LDA predicts that the (101) surface of MgSc4Al5 (P4/mmm) (6.2 Å film) has a density of states within about 0.2 eV of the Fermi level of 0.988 states/eV per atom.

PET-OMat-S (machine-learned potential) predicts that the V_Al^{×} defect in tetragonal HfPd6Al (P4/mmm) (32-atom cell, chemical potentials of the pure elements) has a formation energy of 3.5 eV.